Simulation summary

r2SCAN gives ordered Zr0.75Ti0.25 [Cmcm] a g(E_F) of 0.81 per eV per atom. r2SCAN+rVV10 predicts that CaLa2YSb4 [P2/m] has a n(Sb 5p) per atom summed over filled states of 4.0 and a centroid of the occupied Sb 5p PDOS (E_F = 0) of -1.27 eV. r2SCAN gives Hf10Ga6C [P-31m] a mean interband ε″ (800–2500 nm) of 33. r2SCAN+rVV10 gives Ba2Bi3 [Immm] a colour parameter L* of 77, an a* of 1, a CIE b* of 2 and a C* (CIELAB color) of 2.